Computed values

LAK on r2SCAN geometries run on amorphous Ga-Zn-O with Ga:Zn = 5:1, O atom (bonded to 3 Ga at 1.85 to 1.95 Å), melt-quench model no. 3, without defects (remark: such values missed their lab check; a learned potential made the glass) finished: C_Q (e²qQ/h) of ¹⁷O = 4.58 MHz
LAK on r2SCAN geometries run on amorphous In-Ga-Zn oxide (In:Ga:Zn = 3:1:1), O atom (bonded to 3 In and 1 Ga at 1.98 to 2.27 Å), defect-free, quenched sample 7 (remark: such values missed their lab check; a learned potential made the glass) finished: C_Q (e²qQ/h) of ¹⁷O = 2.64 MHz
r²SCAN run on amorphous In-Zn-O with In:Zn = 5:1, O atom (bonded to 3 In and 1 Zn; 2.97 Å from the defect) at an O vacancy (charge +2; the missing O was bonded to 4 In; nearest metals In at 1.8 Å, In at 2.4 Å, In at 2.9 Å, In at 3.0 Å and Zn at 3.2 Å) (remark: such values missed their lab check; a learned potential made the glass) finished: C_Q (e²qQ/h) of ¹⁷O = -2.82 MHz, EFG tensor asymmetry = 0.51
r2SCAN with semicore states run on amorphous In-Zn-O with In:Zn = 1:2, O atom (bonded to 2 In and 2 Zn at 1.98 to 2.35 Å), melt-quench model no. 3, without defects (remark: such values missed their lab check; a learned potential made the glass) finished: C_Q (e²qQ/h) of ¹⁷O = 2.46 MHz